DFT results

InGaZnO$_{4}$ (amorphous, low density, 5.24 g/cm³), Ga atom (bonded to 4 O at 1.83 to 1.91 Å) (the higher in coupling of 2 such), quenched sample no. 7, free of defects by HSE06 on r2SCAN geometries (remark: such values missed their lab check; a learned potential made the glass) -> ⁷¹Ga quadrupole coupling constant (C_Q) 10.7 MHz
alpha-quartz SiO2 in P3221, interstitial N by DFT-HSE06 (remark: a lower state may be missing; the host's gap may be too narrow; this method missed its lab check) -> (2+/1+) double donor level above the valence band 1.38 eV, (2+/1+) double donor level below the conduction band 6.45 eV, (1+/0) donor level above the valence band 2.31 eV, (1+/0) donor level below the conduction band 5.51 eV, (0/1−) acceptor level above the valence band 4.76 eV, (0/1−) acceptor level below the conduction band 3.06 eV
perovskite-phase SrTiO$_{3}$ with Ba occupying 3 of the Sr sites in 4 formula units, lowest arrangement found, (001) film clamped to the lattice of LaNiO3, space group P4mm by DFT-PBEsol (remark: not checked against measurements; for one orientation of the dopants) -> lowest optical phonon frequency ω(Γ) for the 20-atom cell with no LO-TO correction 97 cm⁻¹, frequency of the hardest optical Γ mode in the 20-atom cell with no LO-TO correction 836 cm⁻¹
clean Ge(001)-(2×1) surface, band of the symmetric Si-H stretch of SiH2 bonded to Ge and Si (one mode per cell) at the reacting site after the step Si2H6(g) → Si2H5* + H* (at neighbouring atoms of two dimers in one row (bare Ge and bare Ge)), 2.6 nm² per periodic cell by r2SCAN+rVV10 (remark: not checked against measurements; this method's intensities are noisy on Si and Ge, and weak ones by twofold or more; the product may have lower forms) -> IR intensity per cell with the field normal to the surface 16 km/mol
clean (001) surface of C54-TiSi$_{2}$, inhibitor layer of butanethiol (bound by BuSH → C4H9S* + H*), in-plane cell area 1.57 nm² by r2SCAN+rVV10 (remark: this method missed its lab check on layers' densities and losses; the slab has a lower form) -> saturated surface coverage, with filling stopped when sites run out or the energy gain per further molecule is more than 1.4 eV below that of the first 5.1 molecules per nm²
reaction RuCp2* → Ru(Cp)* + (Cp)* on Ru(0001) precovered with 10.1 H per nm², slab cell with a surface area of 1.59 nm² by optB88-vdW//rev-vdW-DF2 (remark: the same calculation in rev-vdW-DF2 missed its lab check on clean surfaces' barriers; the search may have missed a lower arrangement of the layer; DFT didn't follow the whole path) -> E$_{TS}$ − E$_{IS}$, with the adsorbed reactant as initial state 1.41 eV, apparent activation energy relative to the gas-phase reactant 0.53 eV
amorphous HfO$_{2}$ with 6.7×10¹⁴ OH/cm², reaction PCl3 → PCl2* + Cl*, in-plane cell area 1.19 nm² by r2SCAN+rVV10 (remark: not checked against measurements; one patch of a glass that a learned potential made; other bonds change too) -> energy of the adsorbed products relative to the separated reactants -2.09 eV
Si(001)-(2×1):H surface (termination intact outside the sites involved), band of the Ge-H stretch of GeH bonded to Ge and two Si (one mode per cell) at the reacting site after the step SiH3CH3(g) → SiH2CH3* + H* (at the two atoms of one dimer (bare Ge and bare Ge)), 2.4 nm² per periodic cell by r2SCAN+rVV10 (remark: not checked against measurements; this method's intensities are noisy on Si and Ge, and weak ones by twofold or more; the product may have lower forms) -> IR intensity per cell with the field normal to the surface 24 km/mol